First-principles data

* (C$_{6}$H$_{10}$N$_{2}$)Br$_{2}$ in P$\bar{1}$: HSE06 calculated minimum direct band gap 4.86 eV, calculated band-gap energy (incl. SOC) 4.68 eV
* La6In5Bi in Immm: r2SCAN n(In 5p) per atom summed over filled states 2.0, In 5p-band center vs. E$_{F}$ (occupied states) -1.52 eV, n(Bi 6s) per atom summed over filled states 1.6, Bi 6s-band center vs. E$_{F}$ (occupied states) -11.04 eV, n(Bi 6p) per atom summed over filled states 3.4, Bi 6p-band center vs. E$_{F}$ (occupied states) -2.59 eV
* Rb2HfI4Br2 in I4/mmm: r2SCAN+rVV10 volume per atom 38.9 A^3/atom
* Co$_{3}$LiNa$_{4}$O$_{8}$ in C2/m: r2SCAN+U electron effective mass m$_{e}$* along the b direction 1.1 m_e, electron effective mass in a direction tilted 4 degrees from the c axis 2.4 m_e, conduction-band effective mass 4° off the bc-plane normal 9.2 m_e
* Al$_{3}$VTi$_{2}$ in Cmmm: r2SCAN n(Ti 3d) per atom summed over filled states 3.0, Ti 3d-band center vs. E$_{F}$ (occupied states) -1.51 eV, n(V 3d) per atom summed over filled states 3.9, V 3d-band center vs. E$_{F}$ (occupied states) -1.62 eV, n(Al 3p) per atom summed over filled states 2.4, Al 3p-band center vs. E$_{F}$ (occupied states) -3.22 eV
* CaAg6O8 in Fm-3m: r2SCAN real relative permittivity (n² − k²) at 633 nm 4.3, imaginary relative permittivity (2nk) at 633 nm 3.8
* NiZrSb in F$\bar{4}$3m: r2SCAN density of states at the Fermi level 0.55 per eV per atom
* CuLaTe$_{2}$ in P2/m: r2SCAN+rVV10 hole effective mass along [010] 0.59 m_e, hole effective mass at 17° from the c axis 0.63 m_e, m* of holes at 17° from the normal to (100) 0.68 m_e
* PuTh$_{3}$Sr$_{4}$N$_{8}$ in R$\bar{3}$m: r2SCAN electron effective mass for density of states calculations 6.3 m_e, effective density of states in the conduction band at 300 K 4e+20 per cm³, energy separation to the next conduction band of the same spin 0.00 eV, spin splitting between the conduction band edges 0.06 eV, effective mass of holes 0.63 m_e, m*$_{DOS}$,h 0.52 m_e
* WLiF$_{5}$ in C2/c: HSE06 calculated minimum direct band gap 2.54 eV
* C13H11CdNO7 in P-1: r2SCAN+rVV10 m*$_{DOS}$,h 9.0 m_e, valence band effective density of states N$_{v}$ at 300 K 6.8e+20 per cm³, energy spacing of the two uppermost valence bands 0.05 eV
* HfCoTlS$_{3}$ in P2$_{1}$/m: r2SCAN average QTAIM atomic volume of Tl 29.9 Å3, average QTAIM atomic volume of Co 12.2 Å3, average QTAIM atomic volume of Hf 12.3 Å3, average QTAIM atomic volume of S 26.0 Å3